α-cristobalite SiO2(101) with 4.9 single silanols per nm², reaction O-ZrCl(OH)2* + H2O → O-Zr(OH)3* + HCl (co-reactant's ligand exchange; following O-H* + ZrCl4 → O-ZrCl3* + HCl and then O-ZrCl3* + H2O → O-ZrCl2(OH)* + HCl and then O-ZrCl2(OH)* + H2O → O-ZrCl(OH)2* + HCl; the grafted Zr is bonded to one O and one OH of the surface), 1.63 nm² cell; transition-state theory on r²SCAN+rVV10 (remark: this method missed its lab check on barriers; the products lie above the transition state; the saddle may be that of another motion); log10 of the reaction rate per free site (s⁻¹) from the gas phase at 1 Torr and 100 °C: 2.4; log10 of the reaction rate per free site (s⁻¹) from the gas phase at 1 Torr and 200 °C: 2.5; log10 of the reaction rate per free site (s⁻¹) from the gas phase at 1 Torr and 300 °C: 2.6; log10 of the reaction rate per free site (s⁻¹) from the gas phase at 1 Torr and 400 °C: 2.7; base-10 logarithm of the forward reaction rate constant (s⁻¹) from the adsorbed complex at 100 °C: 2.5; base-10 logarithm of the forward reaction rate constant (s⁻¹) from the adsorbed complex at 200 °C: 4.7
Ge(111), with one H on each top Ge atom, etch step (*Ge)GeH3 + H2O(g) → *GeH + GeH3(OH)(g) (H2O breaking the last Ge-Ge back bond), 1.25 nm² cell; transition-state theory on r²SCAN+rVV10 (remark: this method missed its lab check on barriers); log10 of the reaction rate per free site in s⁻¹ from the gas phase at 1 Torr and 25 °C: -23.5; log10 of the reaction rate per free site in s⁻¹ from the gas phase at 1 Torr and 250 °C: -12.7; log10 of the reaction rate per free site in s⁻¹ from the gas phase at 1 Torr and 600 °C: -6.9; log10 k (k in s⁻¹, reaction from the adsorbed state, 25 °C): -15.6